Crystal	Symmetry	Case	Theory	Remark	ΔE_seg (site adjacent to the fault plane, nearest position, negative = segregation favored) [eV]
Hf (hafnium)	P6_3/mmc	Cd on Hf's site at the I2 stacking fault on (0001)	DFT-r2SCAN	not checked against measurements	-0.328